{"compound": "CdZn5S4Se2", "space_group": "P3m1", "method": "Stillinger-Weber (force field)", "elastic constant C44 [GPa]": 30.83, "Poisson's ratio (Hill)": 0.317, "speed of sound (longitudinal, polycrystalline) [km/s]": 5.197, "aggregate shear-wave velocity VS [km/s]": 2.693, "Debye temperature from elastic constants [K]": 322.2}
{"compound": "NbPd2Zn", "space_group": "I4/mmm", "method": "MACE-MPA-0 (machine-learned potential)", "elastic constant C44 [GPa]": 77.01, "max. Γ phonon freq. (computed cell) [cm⁻¹]": 219.7, "Poisson's ratio (Hill)": 0.350}
{"compound": "Na4OCl2", "space_group": "I4/mmm", "method": "SevenNet-l3i5 (machine-learned potential)", "elastic constant C44 [GPa]": 13.04, "Poisson's ratio (Hill)": 0.260, "speed of sound (longitudinal, polycrystalline) [km/s]": 4.785, "aggregate shear-wave velocity VS [km/s]": 2.724, "Debye temperature from elastic constants [K]": 328.9}
{"compound": "WNi2Cu", "space_group": "P4/mmm", "method": "MACE-MPA-0 (machine-learned potential)", "elastic constant C44 [GPa]": 123.2, "Poisson's ratio (Hill)": 0.327, "speed of sound (longitudinal, polycrystalline) [km/s]": 4.861, "aggregate shear-wave velocity VS [km/s]": 2.466, "Debye temperature from elastic constants [K]": 353.9}